Computed values

We ran MS1 on RuCuGa2 (P4/mmm) (on the lattice of RuIrGa2) (remark: doubtful) and found that its average vF is 5.977 10⁵ m/s.
When tetragonal Hf-Zr-Rh compound Hf2ZrRh (P4/mmm, No. 123) is calculated with r2SCAN (remark: doubtful), the average vF is 3.186 10⁵ m/s.